Calculated properties

Within r2SCAN, a V_Cr[0] center in chromium silver sulfide (CrAg3S4) (I-42m, No. 121) (32-atom cell, from the pure elements) is found to have a defect formation energy of 5.35 eV.
A Ca_i[0] center in calcium palladium indium germanide (Ca3Pd2In3Ge) (P31m, No. 157) (27-atom cell, from the pure elements) was studied in HSE06 (remark: doubtful: it includes the strain energy of another functional's geometry), where its defect formation energy equals 3.24 eV.
Within r2SCAN, a V_Cu[0] center (7-fold site) in intermetallic Sc3Cu7Zn2 (C2/m, No. 12) (36-atom cell, from the pure elements) is found to have a defect formation energy of 1.40 eV.
A neutral Al vacancy (site 1 of 2) in defect chalcopyrite CdAl2S4 (I-4) (35-atom cell, from the pure elements) was studied in r2SCAN (remark: doubtful: it includes the strain energy of another functional's geometry), where its defect formation energy equals 6.43 eV.
A V_Hf[0] center in hafnium tantalum carbide (HfTaC2) (R-3m, No. 166) (28-atom cell, from the pure elements) was studied in PET-OMat-S (machine-learned potential), where its defect formation energy equals 5.78 eV.
Within optB88-vdW, a V_Sr[0] center in strontium iodide (SrI4) (P-1, No. 2) (30-atom cell, Sr-rich) (remark: doubtful: it includes the strain energy of another functional's geometry) is found to have a defect formation energy of 6.67 eV.
Within PBEsol, a V_C[0] center in RbAg3CdC6N6 (P312, No. 149) (34-atom cell, from the pure elements) is found to have a defect formation energy of 3.39 eV.
A V_Pt[0] center in rhodium platinum germanide (RhPtGe) (F-43m, No. 216) (24-atom cell, from the pure elements) was studied in PET-OMat-S (machine-learned potential), where its defect formation energy equals 1.58 eV.
Within HSE06, a neutral O interstitial in RuCuZn2 (C2/m) (36-atom cell, from the pure elements) (remark: doubtful: it includes the strain energy of another functional's geometry) is found to have a defect formation energy of 0.02 eV.
Within r2SCAN-L, a V_Zr[0] center (site 3 of 3) in hafnium zirconium carbide (HfZr5C5) (P-1, No. 2) (33-atom cell, from the pure elements) (remark: doubtful: it includes the strain energy of another functional's geometry) is found to have a defect formation energy of 6.13 eV.
A V_Mg[0] center in intermetallic Mg2LaZn4 (I4/mmm, No. 139) (28-atom cell, from the pure elements) was studied in rMS-RPBEl (remark: doubtful: it includes the strain energy of another functional's geometry), where its defect formation energy equals 0.64 eV.
A neutral Si vacancy (next to 2 Mo, 5 Si and 3 W) in W2Mo2GeSi7 (Cm) (36-atom cell, from the pure elements) was studied in HSE06 (remark: doubtful: it includes the strain energy of another functional's geometry), where its defect formation energy equals 3.42 eV.
Within optB88-vdW, a neutral H interstitial in La6RuPt2Pd (R3) (30-atom cell, from the pure elements) (remark: doubtful: it includes the strain energy of another functional's geometry) is found to have a defect formation energy of -0.46 eV.
Within HSE06, a V_Ti[0] center (12-fold site) in titanium arsenide (Ti2As) (P31m, No. 157) (54-atom cell, As-rich) (remark: doubtful: it includes the strain energy of another functional's geometry) is found to have a defect formation energy of -1.01 eV.
A neutral N vacancy (site 3 of 4) in HfZr6N7 (C2/m) (28-atom cell, from the pure elements) was studied in SevenNet-l3i5 (machine-learned potential), where its defect formation energy equals 3.17 eV.
A B_i[0] center in lanthanum silver silicide (La2AgSi2) (P4/mbm, No. 127) (30-atom cell, from the pure elements) was studied in r2SCAN, where its defect formation energy equals 0.58 eV.
Within PET-MAD-S 1.6 (machine-learned potential), a neutral Se vacancy (site 1 of 4) in TaPt2S2Se4 (P3m1) (36-atom cell, from the pure elements) (remark: doubtful: it includes the strain energy of another functional's geometry) is found to have a defect formation energy of 2.14 eV.
Within PBEsol, a V_O[0] center (site 3 of 3) in potassium iron oxide (K6Fe2O5) (Cm, No. 8) (26-atom cell, from the pure elements) (remark: doubtful) is found to have a defect formation energy of 4.75 eV.
Within PBEsol, an Ag_Sn[0] center (site 1 of 2) in intermetallic Pd12AgSn3 (P4/mmm, No. 123) (32-atom cell, from the pure elements) is found to have a defect formation energy of 2.14 eV.
Within MACE-MPA-0 (machine-learned potential), an O_i[0] center in intermetallic TaRh (P4/nmm, No. 129) (32-atom cell, Rh-rich) is found to have a defect formation energy of -1.75 eV.
Within HSE06, a v_Pt[0] center (site 1 of 4) in vanadium molybdenum platinum silicide (VMoPt4Si6) (Pm, No. 6) (24-atom cell, from the pure elements) (remark: doubtful: it includes the strain energy of another functional's geometry) is found to have a defect formation energy of 3.09 eV.
Within PET-MAD-S 1.6 (machine-learned potential), a V_Ta[0] center (next to 8 Ta) in ordered TiTa2.5Nb0.5 (I4/mmm, No. 139) (32-atom cell, from the pure elements) is found to have a defect formation energy of 2.87 eV.
A P_As[0] center (site 1 of 3) in Ga6PAs5 (R3, No. 146) (24-atom cell, from the pure elements) was studied in PET-OMat-S (machine-learned potential), where its defect formation energy equals -0.12 eV.
A V_As[0] center (3-fold site) in AlB5P4As2 (P3m1, No. 156) (36-atom cell, from the pure elements) was studied in SCAN (remark: doubtful: it includes the strain energy of another functional's geometry), where its defect formation energy equals 2.83 eV.